Calculated properties

Crystal & Symmetry & System & Method & Remark & Result \\
\hline
interstitial H near the interface of Al2O3 on cation-terminated In0.5Ga0.5As(001) & - & 0.6 Å into the amorphous Al2O3 from interface 1, the upper cation-terminated (001) face of In0.5Ga0.5As against Al2O3, bonded to 1 O at charge +1, bonded to 1 O at charge -1 & HSE & one site in one model; shallow levels aren't counted & stable charge across the gap of In0.5Ga0.5As 1 e \\
In2O3 (Ia-3) with Se on 6.25% of the In sites (1.9×10²¹ cm⁻³) & - & periodic array of neutral dopants, site beside 6 O, at the undoped r2SCAN lattice, site symmetry 1, no spin-orbit coupling & LAK on r2SCAN geometries & not checked against measurements; another form is close in energy, and other methods may prefer it & band velocity relative to the undoped band's (corrected for the array's band folding, at the Fermi surface) 0.88; spectral weight kept by the unfolded band (at the Fermi surface) 83 %; share of the band on Se (at the Fermi surface) 3.5 %; share of the band on the replaced atom before doping (at the Fermi surface) 3.4 % \\
trigonal W$_{2}$C & #162 & zinc interstitial migration & PBEsol on r2SCAN geometries & not checked against measurements & migration barrier (within the (001) plane) 1.68 eV; migration barrier (in all three dimensions) 3.05 eV; solution energy at the highest saddle (against bulk Zn) 5.81 eV \\
amorphous multicomponent oxide with In, Ga and Zn cations in a mole ratio of 1:2:1 & - & Zn atom (with a share of the trapped electrons; neighbours O at 2.00, 2.06 and 2.16 Å; nearest metal Zn at 2.53 Å; 6.23 Å from the defect) at interstitial H (charge -1; as a hydroxyl; nearest metals Ga at 2.5 Å, In at 2.7 Å, In at 3.0 Å, Ga at 3.1 Å and Zn at 3.1 Å) & r²SCAN & a learned potential made the glass; it may ionize in a larger cell; metals trap two of the electrons, and in HSE06 such forms are almost never as stable as charge +1 & gain of s electrons in the atom's sphere (relative to the same atom without the defect) 0.08 \\
vapor-phase ligand metathesis of InH(CH$_{3}$)$_{2}$ with SiH$_{4}$ giving InH$_{2}$(CH$_{3}$) and SiH$_{3}$CH$_{3}$ & - & - & ωB97X-D3(BJ) & - & In-C distance (reacting bond in the first reactant) 2.15 Å; In-C Mayer bond order (reacting bond in the first reactant) 1.02; Hirshfeld charge on the In in the first reactant 0.55 e; Si-H distance (reacting bond in the second reactant) 1.48 Å; Si-H Mayer bond order (reacting bond in the second reactant) 0.96; Hirshfeld charge on the Si in the second reactant 0.29 e \\
a-InGaO (In:Ga = 1:1) & - & metal with a share of the trapped electrons at an O vacancy (charge 0) & HSE06 on r2SCAN geometries & such values missed their lab check, which had only other elements; a learned potential made the glass; some sites may ionize in a larger cell; some sites aren't minima in HSE06; some sites include a lasting rearrangement of the glass & size of the quadrupole coupling C_Q of ¹¹⁵In (mean over 31 sites where that is In) 271 MHz; size of the quadrupole coupling C_Q of ¹¹⁵In (lowest of 31 sites where that is In) 59 MHz; size of the quadrupole coupling C_Q of ¹¹⁵In (highest of 31 sites where that is In) 432 MHz; scatter (1σ) of the size of the quadrupole coupling C_Q of ¹¹⁵In (over 31 sites where that is In) 87 MHz; size of the quadrupole coupling C_Q of ¹¹⁵In (mean over the 4 sites where it's bonded to 3 O) 298 MHz; size of the quadrupole coupling C_Q of ¹¹⁵In (mean over the 20 sites where it's bonded to 4 O) 285 MHz \\
reaction Ru(CH2CHCH2)2(cod)* → Ru(CH2CHCH2)(cod)* + CH2CHCH2* on Ru(0001) precovered with 7.5 CO per nm² & - & 1.59 nm² cell, cod: 1,5-cyclooctadiene & harmonic transition-state theory on rev-vdW-DF2 & this method missed its lab check on clean surfaces' barriers; the barrier may be too high, as the path starts above the reactants' lowest state; the saddle has no imaginary mode on a rigid slab; a lower path may have been missed; any barrier to entering the layer is left out; the saddle is mainly another motion than the bond's breaking; may be too fast, as any rise to the separated fragments isn't counted & log10 of the reaction probability per collision from the gas (300 °C, if the layer doesn't block it) 0.0 \\
Ge-I & - & boron–vacancy defect pair (BGe–VGe), net spin 0 μB at charge -1 and 1 μB at charge -2 & DD-r2SCAN & the spin is unsure; the pair isn't bound at some charges; depends on the cell's size; such values missed their lab check & relaxation energy (charge -1, from the geometry of charge -2) 0.03 eV; Huang Rhys factor (charge -1, from the geometry of charge -2) 3.1; effective phonon energy (charge -1, along the -1/-2 configuration coordinate) 10 meV; relaxation energy (charge -2, from the geometry of charge -1) 0.04 eV; Huang Rhys factor (charge -2, from the geometry of charge -1) 4.1; effective phonon energy (charge -2, along the -1/-2 configuration coordinate) 11 meV \\
an interstitial N2 molecule in amorphous In2O3 & - & at a site beside a void where it rests at charge 0 as an N2 molecule, with N bonded to no metal, and N bonded to In at 2.53 Å, In at 2.64 Å, Fermi level at the conduction band minimum, against N2 gas & r²SCAN & a learned potential made the glass; not checked against measurements; without dispersion; one site in one model; includes a lasting rearrangement of the glass & formation energy (charge 0) 1.17 eV \\
Si_Ni substitution at the metastable configuration of the coincidence-site-lattice interface between NiAl(110) and N-terminated wurtzite AlN(000-1) & - & one solute atom per 0.93 nm², matched at 8:11 surface cells, rotated by 12.4°, AlN strained by 3.7% and -2.7% & RPBE & not checked against measurements; an idealized interface, with no sites tried inside the AlN; the clean interface may be only metastable & segregation energy from a substitutional site in bulk NiAl (negative if bound) (most stable site) -2.36 eV \\
MeOH adsorbed on bare β-Si3N4(10-10) & - & coverage 0.76 per nm², intact & rev-vdW-DF2//r2SCAN+rVV10 & not checked against measurements & adsorption energy (negative if bound) -1.74 eV \\
a-InGaO (In:Ga = 3:1) & - & O atom (bonded to 4 In; to 3 In and 1 Ga without the defect; 3.02 Å from the defect) at an O vacancy (charge 0; the missing O was bonded to 3 In and 1 Ga; nearest metals In at 1.5 Å, In at 2.4 Å, Ga at 2.5 Å, In at 2.6 Å and In at 2.8 Å) & r²SCAN & such values missed their lab check; a learned potential made the glass; it may ionize in a larger cell; includes a lasting rearrangement of the glass; the sign means little, as η is near 1 & quadrupole coupling C_Q of ¹⁷O -2.14 MHz; field-gradient asymmetry η 0.95 \\
the reaction SiFI* → SiF* + I* on Si-terminated ZrSi2(021) (axes c < a < b) & - & - & r2SCAN+rVV10//rev-vdW-DF2 & not checked against measurements & reaction energy (each species adsorbed separately) -1.00 eV \\
polar orthorhombic (Pca21) HfO2 with Eu on 18.8% of the cation sites and compensating vacancies on 4.69% of the O sites & - & stress-free, one quasi-random Hf26Eu6O61 cell & DFT-LDA & not checked against measurements; the polar phase is strongly distorted; a more distorted form of the stress-free polar phase is lower & mean optical permittivity 4.99 \\
monoclinic Al$_{7}$BN$_{8}$ & #8 & interstitial argon atom (Ar$_{i}$), an ordered alloy, with the pure elements as reservoirs & rev-vdW-DF2 with HSE06 band edges & a lower state may be missing; not checked against measurements & formation energy with Fermi level in mid gap 7.60 eV; most stable charge with Fermi level in mid gap 0.00 e \\
monoclinic HfO2 & P21/c & N on O's site next to interstitial Cu, charge +1, spin 1/2, on the O site with 3 Hf at a mean 2.08 Å, about C1 symmetry, nucleus: Hf with 6 O at 2.03 to 2.31 Å and 1 N at 2.09 Å, 3.19 Å from the atom with the most spin & DD-PBE0 on HSE06 geometries & - & net spin on the atom (in its Voronoi cell) 0.005 electrons \\
Sn atom dissolved interstitially in amorphous Ru$_{80}$P$_{20}$ & - & relaxed from the largest voids, mean over sites & PBEsol on r2SCAN geometries & the same calculation in r2SCAN missed its lab check; a learned potential made the glass; single hops understate the barrier to diffusion & barrier of the easiest single hop 1.89 eV \\
gaseous GaMe2Cl & - & name: chlorodimethylgallium & G0W0@ωB97X-D3(BJ)//ωB97X-D3(BJ) & not checked against measurements & binding energy of occupied level 8 (counted from the highest, with levels of like energy grouped) 22.5 eV; binding energy of occupied level 9 (counted from the highest, with levels of like energy grouped) 24.1 eV; binding energy of occupied level 10 (counted from the highest, with levels of like energy grouped) 26.5 eV; binding energy of occupied level 11 (counted from the highest, with levels of like energy grouped) 26.5 eV \\
the reaction SiF3I* → SiF2I* + F* on Si-terminated HfSi(210) (axes b < c < a) & - & - & RPBE//rev-vdW-DF2 & not checked against measurements & reaction energy (each species adsorbed separately) -1.16 eV \\
amorphous Ga$_{2}$O$_{3}$ (a-Ga$_{2}$O$_{3}$) & - & Ga atom (bonded to 4 O; 3.38 Å from the defect) at an O vacancy holding one H (charge +1; as H on metal; the missing O was bonded to 3 Ga; nearest metals Ga at 1.7 Å, Ga at 2.1 Å, Ga at 2.3 Å, Ga at 3.3 Å and Ga at 3.3 Å) & HSE06 on r2SCAN geometries & such values missed their lab check; a learned potential made the glass & quadrupole coupling C_Q of ⁷¹Ga -12.4 MHz \\
near-interface O interstitial at SiO$_{2}$ on GaN(1-100) & - & 0.5 Å into the amorphous SiO2 from interface 1, bonded to 2 Si at charge 0, bonded to 2 Si at charge -2 & TASK & one site in one model; the defect moves or rebonds away from this site; not converged with the cell's size; the same calculation in HSE06 missed its lab check & effective correlation energy U (charge -1) -0.67 eV \\
amorphous Si$_{40}$O$_{40}$N$_{18}$C$_{10}$H$_{14}$ cell representing SiOCN with 11 at.% H & - & reaction Si-C + HBr → Si-Br + H-C of one molecule with one Si-C bond, at one 1.86 Å bond picked as typical, with the attacked Si bonded to 2 O, 1 N and 1 C, and the leaving C to 2 H and 2 Si at angles of 109°, 110° and 112° to the bond, before the molecule comes & r2SCAN+rVV10 & the glass is a bond-switching model & Bader charge of the attacked Si 3.12 e; Bader charge of the leaving C -1.48 e \\
reaction between surface-bound MoO(OH) and one hydrogen adatom that leaves MoO and H$_{2}$O adsorbed on the Si-terminated (10-11) face of hexagonal MoSi$_{2}$ & - & - & rev-vdW-DF2 & the saddle is only one stage's, and another may be higher; the barrier may be far too high, as the path may not begin at the reactant's lowest pose; DFT didn't follow the whole path & Mo-O distance in the transition state (breaking bond) 2.62 Å; O-H distance in the transition state (forming bond) 1.25 Å; magnitude of the transition state's imaginary frequency (rigid slab) 1282 cm-1; net Bader charge on the adsorbate in the transition state -1.24 e; zero-point correction to the forward barrier -0.07 eV \\
Ca-doped rock-salt BaO (1 Ca replacing Ba in 16 formula units) & - & stress-free, space group R3m, pseudocubic axes a ≤ b ≤ c & DFT-LDA & not checked against measurements; includes local shifts around the defects & mean polar displacement of Ba along a 0.046 Å; mean polar displacement of Ba along b 0.046 Å; mean polar displacement of Ba along c 0.046 Å \\